First-principles data

We ran r2SCAN+rVV10 on G-lanthanum disilicate and found that its magnetic moment per atom is 0.00 Bohr magnetons per atom.